Compound & Space group & System & Functional & Remark & Result \\
\hline
dissociation step *CNH$_{2}$ → *NH$_{2}$ + *C on the (321) facet of Mo & - & - & harmonic transition-state theory on r²SCAN+rVV10//rev-vdW-DF2 & the same calculation in rev-vdW-DF2 missed its lab check on barriers & log10 k$_{f}$(200 °C) in s⁻¹ 4.5; log10 k$_{f}$(300 °C) in s⁻¹ 6.1; log10 k$_{f}$(400 °C) in s⁻¹ 7.2; common logarithm of the rate constant of the back reaction in s⁻¹ per site, at 300 °C and unit coverages -5.4 \\
wurtzite gallium mononitride & - & $\mathrm{Ca_{Ga}}$ defect, charge -1, atom: N with 3 Ga at 1.88 to 1.89 Å and 1 Ca at 2.22 Å, 2.2 Å from the defect & PBEsol ΔSCF on r²SCAN geometries & such values missed their lab check & N 1s core-electron binding energy shift (ΔCEBE) relative to the pristine lattice -1.26 eV \\
amorphous InGaZnO4 of low density (4.75 g/cm³) & - & O atom (bonded to 2 In and 1 Ga; 3.06 Å from the defect) at an O vacancy holding one H (charge -1; as H on metal; the missing O was bonded to 1 In, 2 Ga and 1 Zn; nearest metals Ga at 1.9 Å, Ga at 2.2 Å, In at 2.3 Å, Ga at 2.9 Å and Zn at 3.0 Å) & LAK on r²SCAN geometries & such values missed their lab check; a learned potential made the glass; metals trap two of the electrons, and in HSE06 such forms are almost never as stable as charge +1 & ¹⁷O quadrupolar coupling constant C_Q 5.70 MHz \\
the gas-phase ligand exchange Rh(CH2CHCH2)3 + SiCl4 → Rh(CH2CHCH2)2Cl + SiCl3CH2CHCH2 & - & - & PW6B95-D3(BJ)//ωB97X-D3(BJ) & not checked against measurements & enthalpy change of the reaction at 298 K 24.9 kJ/mol \\
clean (111) surface of copper & - & reaction Ru(tmm)(CO)3 → Ru(tmm)(CO)2* + CO* (Ru(tmm)(CO)3 = tricarbonyl(trimethylenemethane)ruthenium) at a full inhibitor layer of pivalic acid (bound by tBuCOOH → C5H9O2* + ½ H2; 3.4 per nm²), less one molecule per cell,, in-plane cell area 1.48 nm², pressure of the gas 10 Pa & transition-state theory on rev-vdW-DF2//r²SCAN+rVV10 & not checked against measurements; an unconfirmed saddle; the inhibitors move aside, over an unknown barrier; with estimated vibrations & Arrhenius activation energy E$_{a}$ with the adsorbed state as initial state, T = 250 °C 0.47 eV; log10 of the first-order rate constant for reaction of the adsorbed species, in s⁻¹, at 250 °C 8.5; log k$_{b}$ (base 10, backward reaction, s⁻¹) at 250 °C 6.6; log10 of the forward rate per site in s⁻¹ at 250 °C, ignoring the reverse reaction -1.4 \\
cubic yttrium(III) oxide & Ia$\bar{3}$, no. 206 & $\mathrm{N_{O}}$ defect, charge +3, spin 1, about C1 symmetry, nucleus: Y with 5 O at 2.15 to 2.38 Å and 1 N at 2.45 Å, 2.45 Å from the atom with the most spin & DD-PBE0 on HSE06 geometries & this charge is never the stable one & Voronoi spin population of the atom 0.023 electrons \\
amorphous In-Ga-Zn-O (In:Ga:Zn = 2:2:1) & - & Ga atom (bonded to 4 O; 3.71 Å from the defect) (the lower in coupling of 2 such) at interstitial H (charge -1; as H on metal; nearest metals In at 1.9 Å, In at 1.9 Å, Zn at 3.0 Å, Ga at 3.3 Å and In at 3.4 Å) & HSE06 on r²SCAN geometries & such values missed their lab check; a learned potential made the glass; usually not the lowest form at this charge & ⁷¹Ga C_Q -18.6 MHz \\
polar orthorhombic (Pca21) Hf$_{0.5}$Zr$_{0.5}$O$_{2}$ with Y on 6.25% of the cation sites and compensating vacancies on 1.56% of the O sites & - & uniform switching through the tetragonal structure, (001) film, ε$_{biax}$ = -1%, one quasirandom Hf$_{15}$Zr$_{15}$Y$_{2}$O$_{63}$ cell & r²SCAN+rVV10 & - & saddle-point volume per cation site 33.39 Å3; calculated band gap E$_{g}$ (at the transition state) 4.19 eV \\
wurtzite Al$_{0.67}$Sc$_{0.33}$N doped with Zn on 12.5% of cation sites and charge-compensated by vacancies on 4.17% of the N sites & - & zero external stress, random alloy modelled by one Al$_{26}$Sc$_{16}$Zn$_{6}$N$_{46}$ SQS, no domain walls & DFT-r2SCAN & not checked against measurements & piezoelectric coefficient e$_{33}$ 2.45 C/m²; piezoelectric coefficient e$_{31}$ -0.56 C/m²; piezoelectric coefficient e$_{15}$ -0.23 C/m²; e$_{31}$,eff of a substrate-clamped thin film -2.13 C/m² \\
V_O near the interface of an amorphous Al$_{2}$O$_{3}$ layer on bixbyite In$_{2}$O$_{3}$(001) & - & depth into In$_{2}$O$_{3}$ (bixbyite) from interface 1: 0.0 Å & DFT-HSE06 & one site in one model; a metastable level; this method missed its lab check & charge-transition level (+1/0) above the valence band edge of bixbyite In$_{2}$O$_{3}$ 1.95 eV \\
clean (0001) surface of ruthenium & - & inhibitor layer of chlorotrimethylsilane (bound by SiMe3Cl → SiC3H8Cl* + ½ H2), slab cell with a surface area of 1.57 nm² & r²SCAN+rVV10 & this method missed its lab check on layers' densities and losses & incremental reaction energy per molecule from 0 to 0.6 molecules per nm² -0.90 eV \\
beta-gallia & - & vacancy-assisted diffusion of substitutional C on O sites, path: the lowest for long-range travel along one line, charge 0 & DFT-HSE06 & not checked against measurements & E$_{m}$ 2.92 eV \\